DFT results

Cd$_{2}$HgZnTe$_{4}$ (I-4, no. 82) | MS2 | computed largest energy gap near the Fermi level 0.676 eV | computed energy gap between occupied and unoccupied states 0.676 eV
Ge$_{11}$Si$_{3}$ (P1, no. 1), substitutional Sb on the Ge site (Sb$_{Ge}$) (site 6 of 11), sublattice concentration 1/22 | WC | computed largest energy gap near the Fermi level 0.245 eV | computed energy gap between occupied and unoccupied states 0.000 eV